Computed values

Q: What does a collision-limit estimate on PBE0-D3(BJ) with Lindemann falloff give for the gas-phase reaction Al(hfac)I2 → Al(hfac)I + I (hfac: hexafluoroacetylacetonate) (remark: not checked against measurements)?
A: The log10 of an upper bound on the rate constant in s⁻¹ (300 °C, in 100 Pa of N2) is -8.5.

Q: What does r2SCAN on r2SCAN+rVV10 geometries give for a surface O atom (bonded to 2 Si, and to Ru of the adsorbate; 2.1 Å below the adsorbate-free surface's top heavy atom) beside the adsorbed product of the step O-Ru(C5H5)* + H2 → O-RuH* + CpH (earlier: RuCp2 binds at O-H and loses Cp as CpH) on hydroxylated α-cristobalite SiO2(101) (single silanols, 4.9 OH/nm²) (coverage 0.61 per nm²) (remark: the product may have lower forms)?
A: The Bader charge of O (ground state) is -1.61 e and the Bader charge of O (with the core hole, counting its charge) is -0.94 e.

Q: What does r2SCAN meta-GGA give for a Zn atom (bonded to 5 O at 1.96 to 2.11 Å) in amorphous In-Ga-Zn-O (In:Ga:Zn = 2:2:1) (defect-free, quenched sample 3) (remark: such values missed their lab check; a learned potential made the glass)?
A: The quadrupole coupling C_Q of ⁶⁷Zn is 30.1 MHz and the field-gradient asymmetry η is 0.14.

Task: estimate the r2SCAN ΔSCF on r2SCAN+rVV10 geometries result for a surface Ge atom (bonded to 3 Ge, and to Si of the adsorbate; 0.4 Å below the adsorbate-free surface's top heavy atom) beside reacted trisilylamine (split into H8NSi3 (on Ge) and H (on Ge)) on bare Ge(100) in the p(2×2) buckled-dimer reconstruction (coverage 0.78 per nm²) (remark: its lab check passed, but had no case like this; a 3p hole stands in for the 3d one; other products may be lower).
Answer: core-level Ge 3d5/2 binding energy (from the vacuum level of the adsorbate-free surface, calibrated to one measured line) 33.89 eV, core-level Ge 3d5/2 binding-energy shift (relative to the substrate's own line) 0.10 eV, initial-state part of the Ge 3d5/2 shift (relative to the substrate's own line) 0.00 eV and final-state (screening) part of the Ge 3d5/2 shift (relative to the substrate's own line) 0.10 eV

Task: estimate the PBE0-D3(BJ) result for gaseous Hf(NMe2)(OMe)3.
Answer: Hf-N distance (centre to ligand) 2.033 Å, Hf-O distance (centre to ligand) 1.921 Å, intrinsic atomic orbital charge on the central Hf 1.53 e and Bader charge on the central Hf 2.62 e

Q: What does r2SCAN meta-GGA give for an O atom (bonded to 2 In and 2 Zn at 1.98 to 2.18 Å) in amorphous In-Ga-Zn-O (In:Ga:Zn = 3:1:2) (defect-free, quenched sample 2) (remark: such values missed their lab check; a learned potential made the glass)?
A: The quadrupole coupling C_Q of ¹⁷O is 2.52 MHz and the field-gradient asymmetry η is 0.75.

Task: estimate the DD-r2SCAN result for an oxygen vacancy (V_O) in monoclinic zirconia (in its lowest form at each charge) (remark: not checked against measurements).
Answer: relaxation volume (charge +2, Fermi level at the valence band top) -0.5 Å³, relaxation volume (charge +2, Fermi level at the conduction band bottom) 0.2 Å³, slope of the formation energy with tensile biaxial strain in the (001) plane (charge +2, Fermi level at the valence band top) 52 meV/% and slope of the formation energy with tensile strain under uniaxial stress along [100] (charge +2, Fermi level at the valence band top) 49 meV/%

Task: estimate the HSE06 on r2SCAN geometries result for an O atom (neighbours Ga at 1.81 Å (which has 4 O), Ga at 1.88 Å (3 O), Zn at 1.93 Å (4 O); 2.65 Å from the defect) at an O vacancy (charge +1; the missing O was bonded to 2 Ga and 2 Zn; nearest metals Ga at 1.7 Å, Zn at 2.4 Å, Zn at 2.7 Å, Ga at 2.9 Å and Zn at 3.3 Å) in a-GaZnO (Ga:Zn = 1:2) (remark: a learned potential made the glass; it may ionize in a larger cell; this form is never the stable one in HSE06).
Answer: net s spin on the atom (in its PAW sphere) 0.009 electrons and net p spin on the atom (in its PAW sphere) 0.058 electrons

Q: What does DD-r2SCAN give for a carbon vacancy adjacent to a carbon vacancy (V_C–V_C) in 4H-silicon carbide (on the hexagonal site of C and the quasi-cubic site of C, net spin 0 μB at charge +2 and 1 μB at charge +1) (remark: such values missed their lab check)?
A: The emission width at 0 K (electron capture at charge +2) is 0.40 eV and the emission width at 0 K (hole capture at charge +1) is 0.39 eV.

Task: estimate the harmonic transition-state theory on rev-vdW-DF2 result for the reaction Ru(dmpd)* → Ru* + dmpd* on Ru(10-15) (dmpd: 2,4-dimethylpentadienyl) (remark: this method missed its lab check on barriers; an earlier saddle may be higher).
Answer: log10 of the forward rate constant in s⁻¹ (200 °C) 9.8, log10 of the forward rate constant in s⁻¹ (300 °C) 10.3, log10 of the forward rate constant in s⁻¹ (400 °C) 10.6 and log10 of the backward rate constant in s⁻¹ (300 °C, per site at unit coverages) 7.9

Q: What does PBEsol on r2SCAN+rVV10 geometries give for a freestanding HfO2 membrane with (112) faces and 8 cation layers, derived from the tetragonal P42/nmc polymorph (indexed on a 3.6 × 3.6 × 5.2 Å cell, with 1 NH3 taken up on each face per 36 Å² cell) (remark: not checked against measurements; it may have no barrier to the lower form; sensitive to the arrangement of H; only metastable)?
A: The magnitude of the difference between its faces' vacuum levels is 0.02 eV.

Q: What does CCSD(T)//PBE0-D3(BJ) give for the gas-phase reaction YI3 + H2O → YI2(OH) + HI (remark: not checked against measurements)?
A: The reaction enthalpy at 298 K is 27.6 kJ/mol.

Q: What does rev-vdW-DF2 on r2SCAN+rVV10 geometries give for Y adatom on free-standing graphene with a divacancy (remark: not checked against measurements; leaving the opening costs more)?
A: The barrier to pass through the sheet from where it lands is 2.25 eV.

Task: estimate the LAK on r2SCAN geometries result for an O atom (bonded to 2 In and 2 Ga; 3.96 Å from the defect) at an O vacancy holding one H (charge +1; as H on metal; the missing O was bonded to 3 In and 1 Ga; nearest metals In at 2.1 Å, Ga at 2.2 Å, In at 2.3 Å, In at 2.7 Å and Zn at 3.0 Å) in amorphous In-Ga-Zn-O (In:Ga:Zn = 4:1:1) (remark: such values missed their lab check; a learned potential made the glass).
Answer: quadrupole coupling C_Q of ¹⁷O 3.79 MHz

Task: estimate the r2SCAN meta-GGA result for hexagonal SiC (4H, P6₃mc) with 3.0×10²¹ B atoms/cm³ occupying 6.25% of the Si positions (periodic array of neutral dopants, site beside 4 C (hexagonal), at the undoped r2SCAN lattice, site symmetry 3m) (remark: not checked against measurements; another form is close in energy, and other methods may prefer it).
Answer: change from spin-orbit coupling in the Fermi level's depth in the band (undoped host with as many holes in rigid bands) 0.004 eV

Q: What does r2SCAN on r2SCAN+rVV10 geometries give for an unsupported 6-cation-layer (010) slab cleaved from ferroelectric o-Hf0.5Zr0.5O2 (Pca21) (polar axis c, Hf and Zr in alternate planes, in-plane lattice relaxed, with areas as cut, bare) (remark: not checked against measurements)?
A: The surface energy (mean of both faces) is 1.94 J/m2, the energy relative to the bulk monoclinic (P21/c) phase is 590.6 meV per cation, the energy of the crystal that it was cut from relative to the bulk monoclinic (P21/c) phase is 54.6 meV per cation and the magnitude of the difference between its faces' vacuum levels is 0.00 eV.

Q: What does B3LYP-D4/C-PCM give for the third transition state in the aqueous cleavage of the Ge-H bond of GeH(GeH3)2-H (a cluster model of germanium) by water (helped by ethylenediamine) (3 further explicit waters, etchant at 1 mol/L, associative path; at this point: H transfer)?
A: The Ge-H distance (bond to the leaving group) is 5.681 Å and the magnitude of the imaginary frequency is 1174 cm-1.

Task: estimate the ωB97X-D3(BJ) result for gaseous Pt(PMe3)⁻ (doublet, anion of: (trimethylphosphine)platinum) (remark: more diffuse functions might bind the anion more).
Answer: Pt-P distance 2.113 Å

Q: What does r2SCAN+rVV10 give for pyridine adsorbed on bare NiAl(110) (coverage 1.08 per nm², intact)?
A: The deformation energy of the surface is 0.11 eV, the deformation energy of the adsorbate is 0.03 eV, the interaction energy of the deformed adsorbate and surface is -1.28 eV and the nonlocal dispersion term of the adsorption energy is -0.30 eV.

Q: What does transition-state theory on rev-vdW-DF2//r2SCAN+rVV10 give for Si2H6 adsorbed on amorphous Al2O3 with 7.2 OH per nm² (1.11 nm² cell) (remark: not checked against measurements; includes a surface proton's move; one patch of a glass that a learned potential made; the slab has a lower form)?
A: The Arrhenius activation energy of molecular desorption (250 °C) is 0.43 eV, the log10 of the rate constant of molecular desorption in s⁻¹ (150 °C) is 10.8, the log10 of the rate constant of molecular desorption in s⁻¹ (250 °C) is 11.8, the log10 of the rate constant of molecular desorption in s⁻¹ (350 °C) is 12.5 and the log10 of the rate constant of molecular desorption in s⁻¹ (450 °C) is 12.9.

Q: What does B2GP-PLYP-D3(BJ)//ωB97X-D3(BJ) give for gaseous Hf(NEtMe)3 (name: tris(ethylmethylamido)hafnium) (remark: not checked against measurements; more diffuse functions might bind the anion more)?
A: The adiabatic electron affinity is 0.14 eV and the anion vertical detachment energy is 0.24 eV.

Task: estimate the transition-state theory on r2SCAN-D4//PBE0-D3(BJ) with Lindemann falloff result for the gas-phase reaction cyclo[CH(SiH3)CHCHCHCH] → cyclo[C(SiH2)CHCHCHCH] + H2 (remark: the same calculation in ωB97M-V missed its lab check on main-group rates).
Answer: log10 of the rate constant in s⁻¹ (300 °C, in 100 Pa of N2) -12.5

Q: What does ωB97M-V//ωB97X-D3(BJ) give for the reaction SnCl3(g) + e⁻ → SnCl2⁺(g) + Cl(g) + 2e⁻ (remark: not checked against measurements)?
A: The thermochemical threshold energy at 0 K is 11.79 eV.

Q: What does HSE06 on r2SCAN+rVV10 geometries give for the polar Pca2₁ phase of Hf0.5Zr0.5O2 with 6.25 cat.% Y and compensating vacancies on 1.56% of O sites ((111) film at -2% biaxial strain, one quasi-random Hf15Zr15Y2O63 cell, lowest unconstrained path found for polarization reversal in 32 formula units) (remark: not checked against measurements)?
A: The switching barrier is 36.2 meV per formula unit.